Compound	Space group	Case	Method	E_f(V_O) at the surface [eV]
orthorhombic SmVO3	-	-	r2SCAN+U	5.23
orthorhombic MgVO3	#63	element: O, face: (1 0 1)	r2SCAN+U	5.42
trigonal Ga4V2O9	#165	-	r2SCAN+U	3.84
tetragonal strontium nickel molybdate	-	-	r2SCAN+U	2.81
alpha-manganese(II) molybdate	-	element: O	r2SCAN+U	4.37
triclinic La4MgMo2O12	#2	element: O, face: (0 1 0)	r2SCAN+U	3.95
Ti2V2O7	C2/m	-	r2SCAN+U	4.69
monoclinic Ba2ZnO3	#15	-	r²SCAN	4.22
alpha-strontium metatantalate	-	element: O, face: (1 0 1)	r²SCAN	5.31
monoclinic BaFe2(PO4)2	#14	-	r2SCAN+U	4.61
trigonal Ti2V4O9	#165	element: O, face: (0 1 2)	r²SCAN	5.53
cubic potassium metatantalate (KTaO3)	#221	element: O, face: (3 1 0)	r²SCAN	4.84